First-principles data

DFT-r2SCAN run on La2NiPtO6 (space group P21/c) finished: formation energy per atom = -2.4 eV per atom